Simulation summary

According to SevenNet-0 (machine-learned potential), TaIr3O8 (space group R-3) has an average volume per atom of 10.4 Å^3/atom. According to r²SCAN, BaAl2ZrO6 (space group P4/mmm) has a formation energy from the elements of -3.22 eV/atom. According to PBEsol+SOC, PbVS3 (space group Cmc21) (ferromagnetic order) has a max. atomic spin moment m_s of 0.874 μB and a maximum absolute site-resolved orbital moment m_orb of 0.007 μB. At the HSE06 level, Ca2ScPt7P3 (space group I-4m2) shows an average volume per atom of 17.0 Å^3/atom. According to r²SCAN, Sc2PAlO6 (space group R3) has an average volume per atom of 11.3 Å^3/atom. At the mBEEF level, CdSc4Sb4Se (space group R3m) (remark: doubtful) shows an electron effective mass of 0.46 m_0. According to r²SCAN, chalcopyrite-type CuPN2 (ε_[001] = -1.6%, uniaxial) has a calculated smallest valence-to-conduction band gap at the same k-point of 2.401 eV. At the r²SCAN level, SrCu4Ge3 (space group P4/mmm) (on the lattice of SrAg4Ge3) shows a density of states N(E) averaged over approximately E_F ± 0.2 eV of 0.448 states/eV per atom. At the HSE06+D3 level, C2HCl5 (space group Pnma) (under 1 GPa pressure) shows a longest C–neighbour distance in the first coordination sphere of 1.543 Å and a volumetric change of -11.01 %. At the r²SCAN level, TiNiAl6 (space group C2/m) shows an average volume per atom of 14.8 Å^3/atom. According to r²SCAN, RhLi7 (space group Fm-3m) (shear strain of +3.38% between the [001] and [110] directions) has a density of states N(E) averaged over approximately E_F ± 0.2 eV of 0.374 states/eV per atom, a ΔE vs. the undeformed cell of 1.508 meV/atom and a shearing stress of 0.715 GPa. According to rVV10, PdCu4Ag (space group F-43m) has a density of states N(E) averaged over approximately E_F ± 0.2 eV of 0.399 states/eV per atom. According to PBEsol, RhNi5Cu4 (space group P4/mmm) has a magnetic moment per atom of 0.14 μB/atom. At the r2SCAN+rVV10 level, TiRuFeGe (space group F-43m) (remark: doubtful) shows an electron effective mass of 1.29 m_0. According to PBEsol, CaLaSeS (space group P4mm) has a calculated electronic band gap of 0.00 eV. At the PBEsol level, Mn3Pt2Fe3 (space group R-3m) (remark: not the ground state) shows a density of states N(E) averaged over approximately E_F ± 0.2 eV of 1.055 states/eV per atom, a spin polarization near E_F of 6.92 % and a max. atomic spin moment m_s of 3.099 μB. At the MN15-L level, ZrTa2Fe3 (space group P4/mmm) (remark: doubtful) shows a magnetic moment per atom of 0.21 μB/atom. At the DD-PBE0 level, C5FeO5 (space group C2/c) (under 0.5 GPa pressure) shows a calculated smallest valence-to-conduction band gap at the same k-point of 6.739 eV. According to r2SCAN+SOC, Ta6FeP2 (space group P-62m) has an average volume per atom of 15.6 Å^3/atom. According to sX-LDA, HfZrTiO6 (space group I4mm) has a calculated electronic band gap of 2.92 eV. At the vdW-DF3-opt1 level, TaPd (space group P4/nmm) shows an average volume per atom of 16.2 Å^3/atom. At the PBEsol level, GeSe2 (space group P41212) shows a formation energy from the elements of -0.17 eV/atom. When GeSe2 (phase not stated) is measured, the formation enthalpy is -93.2 kJ/mol, or -0.32198 eV/atom (298.15 K). At the r²SCAN level, MgHg3STe3 (space group R3m) shows a unit cell dimension a of 4.529 Å, a unit-cell edge length c of 44.14 Å, a volumetric mass density of 6.615 g/cm^3 and a mean NN distance of 2.724 Å. According to PET-OMAD-S (machine-learned potential), SrAgGe3 (space group I4mm) has a formation energy from the elements of -0.35 eV/atom.